First-principles data

InGaZnO4 in a low-density amorphous state at 4.75 g/cm³, In atom (neighbours O at 2.05, 2.10, 2.12, 2.13 and 2.19 Å; nearest metal Ga at 2.84 Å), undefected host, quenched structure no. 1 by HSE06 ΔSCF on r²SCAN geometries (remark: not checked against measurements; a learned potential made the glass) → In 3d XPS binding energy shift vs. the mean over In atoms in the defect-free film -0.04 eV
amorphous InGaZnO_x (In/Ga/Zn molar ratio 4/2/3), In atom (neighbours O at 2.10, 2.16, 2.16, 2.27 and 2.36 Å; H at 1.84 Å; nearest metal Ga at 2.85 Å; 1.84 Å from the defect) at an O vacancy holding two H (charge 0; as two H on metals; the missing O was bonded to 3 In and 1 Zn; nearest metals Zn at 2.1 Å, In at 2.2 Å, In at 2.3 Å, In at 2.5 Å and Zn at 3.1 Å) by LAK ΔSCF on r²SCAN geometries (remark: not checked against measurements; a learned potential made the glass) → In 3d XPS binding energy shift vs. the mean over In atoms in the defect-free film 0.14 eV